Computed values

| Crystal | Symmetry | Case | Method | Remark | Result |
|---|---|---|---|---|---|
| NbS<sub>2</sub>H | R3m | - | r2SCAN+D3(BJ) | - | volume 15.0 Å³ per atom |
| BiRh<sub>2</sub>SbS<sub>2</sub> | P2<sub>1</sub> | superlattice period 2 + 2 | MACE-MPA-0 (machine-learned potential) | - | bulk modulus 116 GPa |
| Ti3Ni | Pm-3n | - | PET-OMat-S (machine-learned potential) | - | volume 15.0 Å³ per atom |
| Mn<sub>2</sub>WReTa<sub>4</sub> | Pmm2 | - | hybrid DFT (HSE06) | - | theoretical band gap 0.00 eV |
| BiGd<sub>4</sub>SbO<sub>4</sub> | P4/mmm | superlattice period 1 + 1 | hybrid DFT (HSE06) | - | volume 20.6 Å³ per atom |
| TiWTa<sub>2</sub> | P4/mmm | - | RPA@r2SCAN | - | formation energy 0.04 eV per atom |
| RhMn<sub>3</sub>Ti<sub>2</sub>Zr<sub>2</sub> | P4mm | superlattice period 2 + 2 | WC | doubtful: the result may owe much to the strain of another method's geometry | magnetic moment 0.49 μB per atom |
| HfTi<sub>2</sub>CrN<sub>4</sub> | Cm | - | MACE-MPA-0 (machine-learned potential) | - | volume 9.9 Å³ per atom |